Computed values

r2SCAN+SOC predicts that a substitutional zinc impurity at the silver site ($\mathrm{Zn_{Ag}}$) in Mg$_2$La$_3$Ag [P4/mmm] (1/4 substitution) has a substitutional energy of -0.03 eV.
DFT-PBEsol predicts that the (100) surface of Mg$_2$Cd$_3$Se$_2$Te$_3$ [I-4m2] (4.5 Å thick layer) has a γ$_{surf}$ of 0.29 J m⁻².
HSEsol predicts that the (100) surface of Zr4NiGe [I422] (9.7 Å film) has a computed band gap of 0.00 eV.
DFT-PBEsol predicts that Hf$_2$FeIr$_2$CuGa$_2$ [P-4m2] (remark: doubtful: the k-mesh, or the interpolation on it, may be too coarse) has a cell parameter a of 4.326 Å and a unit-cell edge length c of 6.293 Å.
DFT (r2SCAN) predicts that the (100) surface of BaAgBi [P4/nmm] (12.4 Å thick layer) (remark: doubtful: the gap is so narrow that the bands may be crossed or inverted) has a computed minimum direct band gap of 0.124 eV.
MACE-MPA-0 (machine-learned potential) gives Ta$_2$Nb$_5$ [I4/mmm] a single-crystal elastic constant C11 of 234.4 GPa, a single-crystal elastic constant C12 of 137.7 GPa, a single-crystal elastic constant C13 of 138.6 GPa, a single-crystal elastic constant C33 of 239.7 GPa and a single-crystal elastic constant C44 of -6.53 GPa.
DFT (r2SCAN) predicts that a neutral tellurium-site vacancy ($\mathrm{V_{Te}}$) (site 3 of 4) in Cd$_3$Zn$_2$SeTe$_4$ [R3m] (40-atom simulation cell) has an average outward displacement of the defect's nearest neighbors of -0.054 Å and a largest displacement magnitude among host-lattice atoms of 0.949 Å.
PET-OMat-S (machine-learned potential) gives the (110) surface of zircon-type ScVO4 [I41/amd] (9.6 Å film) a γ$_{surf}$ of 0.66 J m⁻².
optB88-vdW predicts that a neutral Au-on-Ag antisite (next to 7 Ag, 2 Au and 2 Sn) in Au3Ag7Sn [P3m1] (33-atom cell) has an electronic density of states near the Fermi level (within about 0.4 eV) of 0.291 states/eV per atom.
MACE-MPA-0 (machine-learned potential) predicts that Ti$_6$Ni$_3$AgAl$_2$ [I4mm] has an isotropic shear modulus μ (Hill approximation) of 41.48 GPa, a Young's modulus (Voigt–Reuss–Hill average) of 112.3 GPa, a frequency of the highest optical mode at Γ in the computed cell of 311.1 cm-1, an energy of mixing ΔE$_{mix}$ (reference states: Ti$_3$Ni$_2$Al and Ti$_3$Ag$_2$Al, both in space group P4/mmm) of 29.27 meV atom⁻¹, a Poisson's ratio (Hill) of 0.354 and a polycrystalline longitudinal sound velocity of 5.637 km s⁻¹.
DFT (r2SCAN) predicts that the (001) surface of VRh [P2/m] (13.0 Å thick layer) has a mean distance to the closest neighbouring atom of 2.547 Å, a separation of the film's two opposite outermost atomic planes of 10.82 Å and a minimum atomic pair distance r$_{min}$ of 2.519 Å.
DFT-PBEsol predicts that the (110) surface of V2Pt3Zn [P4/mmm] (7.7 Å film) has a γ$_{surf}$ of 2.66 J m⁻².
PET-OMat-S (machine-learned potential) gives BeAg2GeS4 [I-4] a K$_0$ of 65 GPa.
SevenNet-l3i5+D3(BJ) (machine-learned potential) predicts that a substitutional selenium impurity at the bromine site ($\mathrm{Se_{Br}}$) (4-fold site) in cesium lead bromide [Cmcm] (1/18 substitution) has a substitutional energy of 2.03 eV.
SCAN+rVV10 predicts that InGaS$_2$Se [Cmc2$_1$] (remark: doubtful: it includes the strain energy of another functional's geometry) has a formation energy per atom of -0.75 eV/atom.
GAM gives CrPt$_2$Ni [P4/mmm] an electronic density of states near the Fermi level (within about 0.4 eV) of 1.370 states/eV per atom, a spin polarisation near the Fermi level of 34.84 % and a largest single-site spin moment (m$_{max}$) of 2.919 Bohr magnetons.